Simulation summary

[HSE06] beta-Ge3N4 (P63/m), +3% biaxial strain in the (11-20) plane, other dimensions held: calculated band gap = 3.1 eV
[LDA] Y6GeTe3Se2 (C2/m): calculated band gap = 0.0 eV